Calculated properties

Calculations on intermetallic AuCu2Sn3 in P-3m1 with GGA-PBEsol yield a DOS near EF (about ±0.4 eV) of 0.325 states/eV per atom.

Calculations on Al6C5 (aluminum carbide) in C2/m (on the lattice of Hf6C5) with LAK yield a DOS near EF (about ±0.4 eV) of 0.348 states/eV per atom.

Calculations on NbW2MoSe8 (niobium tungsten molybdenum selenide) in Pmm2 (-2% uniaxial strain along [001]) with GFN1-xTB (tight binding) (remark: doubtful: the average over energy may be far from the value at the Fermi level itself, and can even change the other way) yield a DOS near EF (about ±0.4 eV) of 0.306 states/eV per atom.

With revPBE, we obtain for CoNi3Si8 in Pmmm (remark: doubtful) a DOS near EF (about ±0.4 eV) of 0.176 states/eV per atom.

Calculations on AlB5N3P3 in P3m1 with r²SCAN+rVV10 yield a DOS near EF (about ±0.4 eV) of 0.251 states/eV per atom.

Calculations on Mo2VReS8 in P-6m2 with r²SCAN+rVV10 yield a DOS near EF (about ±0.4 eV) of 0.256 states/eV per atom, a spin polarization around the Fermi energy of 14.32 % and a largest on-site spin moment of 0.801 μB.

With r²SCAN, we obtain for RbTe2O6 in Fd-3m a DOS near EF (about ±0.4 eV) of 0.058 states/eV per atom.

Calculations on WTiMo2Te8 (tungsten titanium molybdenum telluride) in P3m1 with rev-vdW-DF2 yield a DOS near EF (about ±0.4 eV) of 0.298 states/eV per atom.

Calculations on NbRu2IrO8 in Imm2 with GGA-PBEsol yield a DOS near EF (about ±0.4 eV) of 0.480 states/eV per atom.

With GGA-PBE, we obtain for intermetallic HfTaV4 in R-3m (remark: doubtful) a DOS near EF (about ±0.4 eV) of 1.480 states/eV per atom.

Calculations on pyrite-type palladium disulfide with PW91 yield a DOS near EF (about ±0.4 eV) of 0.572 states/eV per atom.

Calculations on SnPb6Ge7 (tin lead germanide) in C2 with GGA-PBEsol yield a DOS near EF (about ±0.4 eV) of 0.164 states/eV per atom.

With DFT-LDA, we obtain for Ta3WC4 (tantalum tungsten carbide) in C2/m (C2/m order with 46% unlike pairs) a DOS near EF (about ±0.4 eV) of 0.296 states/eV per atom and an energy difference ΔE with respect to the C2/c ordered configuration of -0.233 meV per atom.

With optB88-vdW, we obtain for TiNb3Al2C2 (titanium niobium aluminum carbide) in P-3m1 (+2% biaxial strain in the (0001) plane, other dimensions held) a DOS near EF (about ±0.4 eV) of 0.413 states/eV per atom.

Calculations on Pb3ZrNb2O9 (lead zirconium niobium oxide) in Cmmm (+2.4% biaxial strain in the (001) plane) with AM05 yield a DOS near EF (about ±0.4 eV) of 0.326 states/eV per atom.

Calculations on TaTiN2 in P-6 with GGA-PBE yield a DOS near EF (about ±0.4 eV) of 0.356 states/eV per atom.